Computed values

Q: What does HISS give for Sn on Ga's site with added H near the interface of amorphous SiO2 on amorphous InGaZnO4 (model 2) (2.5 Å into the amorphous InGaZnO4 from interface 1) (remark: one site in one model; shallow levels aren't counted; includes a wider rearrangement of the stack)?
A: The equilibrium charge state over the entire bandgap of amorphous InGaZnO4 is 2 e.